{"formula": "monoclinic HfO2", "case": "oxygen–oxygen complex (O_i–O_i), charge +1, spin 1/2, about C1 symmetry, nucleus: O with 3 Hf at 2.05 to 2.11 Å and 1 O at 2.25 Å, 2.25 Å from the atom with the most spin", "xc": "DD-PBE0 on HSE06 geometries", "isotropic ¹⁷O hyperfine constant A_iso [MHz]": -24.3, "electron–nuclear dipolar coupling constant T for ¹⁷O (A∥ = A_iso + 2T) [MHz]": -19.5, "¹⁷O nuclear quadrupole coupling e²Qq/h [MHz]": 1.18, "local spin population from Voronoi analysis [electrons]": 0.112}
{"formula": "low quartz (SiO2)", "case": "substitutional nitrogen on the oxygen site, charge +1, spin 1, about C1 symmetry, nucleus: O with 2 Si at 1.58 to 1.63 Å, 2.66 Å from the atom with the most spin", "xc": "DD-PBE0 on HSE06 geometries", "remark": "HSE06, which gave the structure, may spread the hole too far", "isotropic ¹⁷O hyperfine constant A_iso [MHz]": -3.59, "electron–nuclear dipolar coupling constant T for ¹⁷O (A∥ = A_iso + 2T) [MHz]": -1.93, "¹⁷O nuclear quadrupole coupling e²Qq/h [MHz]": -5.19, "local spin population from Voronoi analysis [electrons]": 0.020}
{"formula": "hexagonal La2O3", "case": "substitutional carbon on the lanthanum site, charge +3, spin 1, about C1 symmetry, nucleus: O with 1 C at 1.28 Å and 3 La at 2.67 to 3.18 Å, 3.13 Å from the atom with the most spin", "xc": "PBEsol on HSE06 geometries", "remark": "a lower, rearranged state exists; not fully relaxed", "isotropic ¹⁷O hyperfine constant A_iso [MHz]": -6.38, "electron–nuclear dipolar coupling constant T for ¹⁷O (A∥ = A_iso + 2T) [MHz]": -6.78, "local spin population from Voronoi analysis [electrons]": 0.094}
{"formula": "beta-Ga2O3", "sg": "No. 12", "case": "native oxygen interstitial, charge +1, spin 1/2, about C1 symmetry, nucleus: O with 1 O at 1.31 Å and 2 Ga at 2.05 to 2.06 Å, part of the defect, 1.31 Å from the atom with the most spin", "xc": "PBEsol on HSE06 geometries", "isotropic ¹⁷O hyperfine constant A_iso [MHz]": -20.7, "electron–nuclear dipolar coupling constant T for ¹⁷O (A∥ = A_iso + 2T) [MHz]": -66.7, "¹⁷O nuclear quadrupole coupling e²Qq/h [MHz]": -12.6, "local spin population from Voronoi analysis [electrons]": 0.379}